DFT results

r²SCAN run on orthorhombic CuAlTeSe (No. 24) finished: elastic stiffness constant C11 = 84.1 GPa, elastic stiffness constant C12 = 48.7 GPa, elastic stiffness constant C13 = 50.6 GPa, elastic stiffness constant C22 = 88.5 GPa, elastic stiffness constant C23 = 51.0 GPa, elastic stiffness constant C33 = 87.0 GPa
r2SCAN+rVV10 and r2SCAN run on monoclinic BaAs₂ (No. 7) finished: elastic stiffness constant C44 = 22.2 GPa, elastic stiffness constant C55 = 24.5 GPa, elastic stiffness constant C66 = 17.7 GPa, elastic stiffness constant C15 = -5.1 GPa, elastic stiffness constant C25 = 1.6 GPa, elastic stiffness constant C35 = -1.5 GPa
r²SCAN run on orthorhombic Ag₂SnGeS₄ (No. 31) finished: elastic stiffness constant C44 = 5.0 GPa, elastic stiffness constant C55 = 14.9 GPa, elastic stiffness constant C66 = 10.5 GPa
r2SCAN+rVV10 and r2SCAN run on monoclinic TeSe₂ (No. 5) finished: elastic stiffness constant C46 = -12.0 GPa
r²SCAN run on CaY4S7 (Cm) finished: elastic stiffness constant C46 = -3.4 GPa
r2SCAN+U and HSE06 run on monoclinic YTiSi₂O₇ (No. 5) finished: elastic stiffness constant C11 = 334 GPa, elastic stiffness constant C12 = 106 GPa, elastic stiffness constant C13 = 125 GPa, elastic stiffness constant C22 = 205 GPa, elastic stiffness constant C23 = 124 GPa, elastic stiffness constant C33 = 218 GPa
r2SCAN+rVV10 and r2SCAN run on monoclinic BaAg₂GeSe₂S₂ (No. 5) finished: elastic stiffness constant C11 = 55.7 GPa, elastic stiffness constant C12 = 37.1 GPa, elastic stiffness constant C13 = 23.3 GPa, elastic stiffness constant C22 = 102 GPa, elastic stiffness constant C23 = 42.5 GPa, elastic stiffness constant C33 = 58.1 GPa
r2SCAN+rVV10 and r2SCAN run on monoclinic Ag₂CdGeTe₂Se₂ (No. 5) finished: elastic stiffness constant C44 = 18.7 GPa, elastic stiffness constant C55 = 12.2 GPa, elastic stiffness constant C66 = 19.2 GPa, elastic stiffness constant C15 = -2.6 GPa, elastic stiffness constant C25 = 1.5 GPa, elastic stiffness constant C35 = 7.4 GPa
r2SCAN+rVV10 and r2SCAN run on orthorhombic BaCaMgAs₂ (No. 36) finished: elastic stiffness constant C11 = 100 GPa, elastic stiffness constant C12 = 37.7 GPa, elastic stiffness constant C13 = 23.3 GPa, elastic stiffness constant C22 = 86.9 GPa, elastic stiffness constant C23 = 25.0 GPa, elastic stiffness constant C33 = 62.6 GPa
r²SCAN run on Cu2Ga2Se3S (C2) finished: elastic stiffness constant C44 = 45.5 GPa, elastic stiffness constant C55 = 29.9 GPa, elastic stiffness constant C66 = 47.7 GPa, elastic stiffness constant C15 = -11.6 GPa, elastic stiffness constant C25 = 0.7 GPa, elastic stiffness constant C35 = 12.3 GPa
r2SCAN+rVV10 and r2SCAN run on tetragonal Zn₂GeTe₄ (No. 121) finished: elastic stiffness constant C11 = 51.9 GPa, elastic stiffness constant C12 = 18.8 GPa, elastic stiffness constant C13 = 30.1 GPa, elastic stiffness constant C33 = 53.2 GPa, elastic stiffness constant C44 = 30.7 GPa, elastic stiffness constant C66 = 22.5 GPa
r2SCAN+rVV10 and r2SCAN run on AgAlTe2 (I-42d) finished: elastic stiffness constant C11 = 66.0 GPa, elastic stiffness constant C12 = 41.8 GPa, elastic stiffness constant C13 = 43.6 GPa, elastic stiffness constant C33 = 61.2 GPa, elastic stiffness constant C44 = 23.1 GPa, elastic stiffness constant C66 = 23.4 GPa
r2SCAN+rVV10 and r2SCAN run on cubic Cs₃BiSe₃ (No. 198) finished: elastic stiffness constant C11 = 22.2 GPa, elastic stiffness constant C12 = 7.4 GPa, elastic stiffness constant C44 = 5.1 GPa
r²SCAN run on Rb2TiSi6O15 (Cc) finished: elastic stiffness constant C11 = 118 GPa, elastic stiffness constant C12 = 2.9 GPa, elastic stiffness constant C13 = 25.8 GPa, elastic stiffness constant C22 = 85.6 GPa, elastic stiffness constant C23 = 6.9 GPa, elastic stiffness constant C33 = 108 GPa
r²SCAN run on tetragonal ScGeNbO₆ (No. 102) finished: elastic stiffness constant C11 = 284 GPa, elastic stiffness constant C12 = 179 GPa, elastic stiffness constant C13 = 146 GPa, elastic stiffness constant C33 = 481 GPa, elastic stiffness constant C44 = 98.1 GPa, elastic stiffness constant C66 = 213 GPa
r2SCAN+rVV10 and r2SCAN run on orthorhombic stannous oxide (No. 31) finished: elastic stiffness constant C44 = 17.9 GPa, elastic stiffness constant C55 = 28.7 GPa, elastic stiffness constant C66 = 6.9 GPa
r2SCAN+rVV10 and r2SCAN run on MgGaAlTe2Se2 (C2) finished: elastic stiffness constant C46 = -0.2 GPa
r2SCAN+U and HSE06 run on monoclinic TiV₃O₈ (No. 9) finished: elastic stiffness constant C44 = 60.4 GPa, elastic stiffness constant C55 = 74.5 GPa, elastic stiffness constant C66 = 52.4 GPa, elastic stiffness constant C15 = 12.4 GPa, elastic stiffness constant C25 = 7.5 GPa, elastic stiffness constant C35 = -2.5 GPa
r2SCAN+rVV10 and r2SCAN run on monoclinic niobium oxide diiodide (No. 5) finished: elastic stiffness constant C44 = 19.7 GPa, elastic stiffness constant C55 = 18.1 GPa, elastic stiffness constant C66 = 11.1 GPa, elastic stiffness constant C15 = -3.1 GPa, elastic stiffness constant C25 = -0.6 GPa, elastic stiffness constant C35 = -13.3 GPa
r²SCAN run on tetragonal Zn₂GeSiN₄ (No. 82) finished: elastic stiffness constant C16 = 1.4 GPa
r²SCAN run on orthorhombic BaAg₂TiS₄ (No. 23) finished: elastic stiffness constant C11 = 79.6 GPa, elastic stiffness constant C12 = 37.2 GPa, elastic stiffness constant C13 = 31.4 GPa, elastic stiffness constant C22 = 51.5 GPa, elastic stiffness constant C23 = 25.3 GPa, elastic stiffness constant C33 = 60.6 GPa
r2SCAN+rVV10 and r2SCAN run on orthorhombic Ba₂MgBiAs (No. 36) finished: elastic stiffness constant C11 = 68.3 GPa, elastic stiffness constant C12 = 22.3 GPa, elastic stiffness constant C13 = 25.4 GPa, elastic stiffness constant C22 = 52.7 GPa, elastic stiffness constant C23 = 20.9 GPa, elastic stiffness constant C33 = 57.0 GPa
r²SCAN run on tetragonal BeZnSi₂As₄ (No. 82) finished: elastic stiffness constant C16 = 0.6 GPa
r²SCAN run on tetragonal AgScCr₂O₈ (No. 119) finished: elastic stiffness constant C11 = 181 GPa, elastic stiffness constant C12 = 46.2 GPa, elastic stiffness constant C13 = 87.1 GPa, elastic stiffness constant C33 = 227 GPa, elastic stiffness constant C44 = 24.9 GPa, elastic stiffness constant C66 = 13.6 GPa
r²SCAN run on zincblende beryllium selenide finished: elastic stiffness constant C11 = 135 GPa, elastic stiffness constant C12 = 52.4 GPa, elastic stiffness constant C44 = 70.7 GPa
r2SCAN+rVV10 and r2SCAN run on tetragonal Ag₂MgGeTe₄ (No. 121) finished: elastic stiffness constant C11 = 56.2 GPa, elastic stiffness constant C12 = 40.7 GPa, elastic stiffness constant C13 = 39.4 GPa, elastic stiffness constant C33 = 55.2 GPa, elastic stiffness constant C44 = 17.7 GPa, elastic stiffness constant C66 = 18.6 GPa
r2SCAN+rVV10 and r2SCAN run on orthorhombic potassium trisulfide (No. 36) finished: elastic stiffness constant C11 = 44.5 GPa, elastic stiffness constant C12 = 18.6 GPa, elastic stiffness constant C13 = 12.1 GPa, elastic stiffness constant C22 = 31.7 GPa, elastic stiffness constant C23 = 13.9 GPa, elastic stiffness constant C33 = 31.8 GPa
r²SCAN run on hexagonal Ca₂Sn₃O₈ (No. 186) finished: elastic stiffness constant C11 = 220 GPa, elastic stiffness constant C12 = 109 GPa, elastic stiffness constant C13 = 80.1 GPa, elastic stiffness constant C33 = 122 GPa, elastic stiffness constant C44 = 25.4 GPa
r²SCAN run on 57R-silicon carbide finished: elastic stiffness constant C11 = 523 GPa, elastic stiffness constant C12 = 111 GPa, elastic stiffness constant C13 = 52.0 GPa, elastic stiffness constant C33 = 576 GPa, elastic stiffness constant C44 = 175 GPa, elastic stiffness constant C14 = 2.8 GPa
r²SCAN run on B3AsO6 (C2) finished: elastic stiffness constant C46 = -5.9 GPa
r²SCAN run on orthorhombic AgAlSeS (No. 24) finished: elastic stiffness constant C11 = 78.0 GPa, elastic stiffness constant C12 = 54.9 GPa, elastic stiffness constant C13 = 53.5 GPa, elastic stiffness constant C22 = 88.9 GPa, elastic stiffness constant C23 = 57.8 GPa, elastic stiffness constant C33 = 75.2 GPa
r²SCAN run on Ag2MgSiSe3S (Cm) finished: elastic stiffness constant C46 = -0.1 GPa